First-principles data

Task: estimate the DFT (PBEsol) result for ScAlTaVO8 in I-4 (remark: doubtful: the cell and its end members may not have kept one structure).
Answer: E_mix (ref. Sc2TaVO8 and Al2TaVO8, both I-4) 66.66 meV per atom